Calculated properties

Task: estimate the HSE06 result for a Ga atom (bonded to 3 N at 1.88 Å; 2.0 Å from the defect's centre; 3.5 Å into the GaN from the interface at the N face (000-1) of GaN) at interstitial H (charge +1; 5.4 Å into the GaN from the interface at the N face (000-1) of GaN) in a stack of commensurately strained Al0.25Ga0.75N on (0001) GaN (remark: one small model of the interface; the alloy is an ordered stand-in).
Answer: net charge on Ga from ground-state IAO population analysis 0.86 e

Task: estimate the HSE06 result for a Ga atom (bonded to 4 O at 1.82 to 1.86 Å; 6.9 Å into the amorphous In3GaZn2O8 from the interface) in a stack of a-HfO2 on a-In3GaZn2O8 (remark: one small model of the interface).
Answer: net charge on Ga from ground-state IAO population analysis 1.02 e

Task: estimate the HSE06 result for a Ga atom (bonded to 3 N at 1.93 to 1.95 Å; 1.9 Å from the defect's centre; 5.9 Å into the GaN from the interface at the Ga face (0001) of GaN) at an N vacancy (charge +1; 5.9 Å into the GaN from the interface at the N face (000-1) of GaN) in a stack of GaN capped with SiO2 on its polar surfaces (remark: one small model of the interface).
Answer: net charge on Ga from ground-state IAO population analysis 0.68 e

Q: What does HSE06 give for a Ga atom (bonded to 6 O at 1.82 to 2.18 Å; 2.2 Å into the β-Ga2O3 from the interface) in a stack of SiO2 (amorphous) on Ga2O3(010) (β phase) (remark: one small model of the interface)?
A: The net charge on Ga from ground-state IAO population analysis is 1.14 e.